First-principles data

## breakup of surface-bound CCHCHC into adsorbed CHCHC and a C adatom on the (0001) face of ruthenium already carrying 9.8 oxygen atoms per square nanometer, 1.02 nm² of surface per periodic cell
harmonic transition-state theory on optB88-vdW//rev-vdW-DF2 results
remark: the same calculation in rev-vdW-DF2 missed its lab check on clean surfaces' barriers; the barrier may be too high, as the path starts above the reactants' lowest state
200 °C forward rate constant, log10(k/s⁻¹): -12.2
300 °C forward rate constant, log10(k/s⁻¹): -7.8
400 °C forward rate constant, log10(k/s⁻¹): -4.8
log10(k_rev/s⁻¹) at 300 °C, per site at unit coverages: 4.9

## reaction Ir(CH2CHCHCH2)(Cp)* → Ir(CH2CHCHCH2)* + (Cp)* on Ir(111) precovered with 5.6 CO per nm², 1.61 nm² of surface per periodic cell
harmonic transition-state theory on rev-vdW-DF2 results
remark: this method missed its lab check on clean surfaces' barriers; the saddle is mainly another motion than the bond's breaking; may be too fast, as any rise to the separated fragments isn't counted
200 °C forward rate constant, log10(k/s⁻¹): 2.7
300 °C forward rate constant, log10(k/s⁻¹): 4.2
400 °C forward rate constant, log10(k/s⁻¹): 5.3

## reaction Rh(acac)(cod)* → Rh(CH3C(O)CHC(CH2)O)(cod)* + H* on Rh(100), acac: acetylacetonate, cod: 1,5-cyclooctadiene
harmonic transition-state theory on optB88-vdW//rev-vdW-DF2 results
remark: the same calculation in rev-vdW-DF2 missed its lab check on barriers
200 °C forward rate constant, log10(k/s⁻¹): 7.2
300 °C forward rate constant, log10(k/s⁻¹): 8.1
400 °C forward rate constant, log10(k/s⁻¹): 8.7
log10 γ at 300 °C, γ = reaction probability per gas-surface collision: 0.0

## reaction Ni(iPr-dad)* → Ni(CH3CH(CH2)NCHCHNCH(CH3)CH3)* + H* on Al-terminated NiAl(100), iPr-dad: 1,4-diisopropyl-1,4-diazabutadiene
harmonic transition-state theory on RPBE//rev-vdW-DF2 results
200 °C forward rate constant, log10(k/s⁻¹): -0.3
300 °C forward rate constant, log10(k/s⁻¹): 2.0
400 °C forward rate constant, log10(k/s⁻¹): 3.6
log10(k_rev/s⁻¹) at 300 °C, per site at unit coverages: -3.0

## elementary step Al(N(CH3)2)(CH3)* → Al(CH3)* + N(CH3)2* on Al-terminated D0_23 ZrAl3(110)
harmonic transition-state theory on rev-vdW-DF2 results
remark: this method missed its lab check on barriers
200 °C forward rate constant, log10(k/s⁻¹): 5.7
300 °C forward rate constant, log10(k/s⁻¹): 7.0
400 °C forward rate constant, log10(k/s⁻¹): 8.0
log10(k_rev/s⁻¹) at 300 °C, per site at unit coverages: 6.2

## bond scission of adsorbed MoOF4 that gives MoOF3* and F* on molybdenum (321)
harmonic transition-state theory on optB88-vdW//rev-vdW-DF2 results
remark: the same calculation in rev-vdW-DF2 missed its lab check on barriers; it probably has a faster way to split; no saddle, as the path falls straight to the products; further bonds break past the saddle
200 °C forward rate constant, log10(k/s⁻¹): 12.8
300 °C forward rate constant, log10(k/s⁻¹): 12.8
400 °C forward rate constant, log10(k/s⁻¹): 12.9
log10(k_rev/s⁻¹) at 300 °C, per site at unit coverages: -0.3
log10 γ at 300 °C, γ = reaction probability per gas-surface collision: 0.0

## reaction AlH3(N(CH3)3)* → AlH3* + N(CH3)3* on Al-terminated RuAl(100) precovered with 7.4 CO per nm², 1.07 nm² of surface per periodic cell
harmonic transition-state theory on RPBE//rev-vdW-DF2 results
remark: only an estimate, as no saddle converged; may be too fast, as any rise to the separated fragments isn't counted
200 °C forward rate constant, log10(k/s⁻¹): 5.6
300 °C forward rate constant, log10(k/s⁻¹): 7.0
400 °C forward rate constant, log10(k/s⁻¹): 8.1
log10 of the reactive uptake coefficient at 300 °C, excluding site blocking by the layer: -4.3

## Hf(NH2)F4(ads) → HfF4(ads) + NH2(ads) on mixed-terminated (Hf/N) HfN(100)
harmonic transition-state theory on RPBE//rev-vdW-DF2 results
200 °C forward rate constant, log10(k/s⁻¹): -1.8
300 °C forward rate constant, log10(k/s⁻¹): 0.8
400 °C forward rate constant, log10(k/s⁻¹): 2.6
log10(k_rev/s⁻¹) at 300 °C, per site at unit coverages: 9.9